When the aqueous cleavage of the Si-H bond of Si-H at a corner of a ten-atom cage cut from silicon and capped with H, as on a (111) face (a cluster model of silicon) by OH⁻ with N(CH3)4⁺ (3 further explicit waters, etchant at 1 mol/L, its parts already together, associative path) is calculated with ωB97M-V/C-PCM//B3LYP-D4 (remark: this method missed its lab check), the Gibbs energy change ΔG for forming the prereaction complex from the separated reactants at 25 °C is 37.8 kJ/mol, the Gibbs free energy of the first transition state (Si-O bond formation) relative to the separated reactants at 25 °C is 46.6 kJ/mol, the Gibbs free energy at 25 °C of adduct intermediate Int1 referenced to the infinitely separated reactants is 9.3 kJ/mol, the ΔG(isolated reactants → transition state 2) for cleavage of the Si–H bond at 25 °C is 72.7 kJ/mol, the ΔG(IM2) relative to isolated reactants (bond cleaved, new group on central atom, T = 25 °C) is 56.4 kJ/mol and the ΔGPC relative to isolated reactants (T = 25 °C) is -71.5 kJ/mol.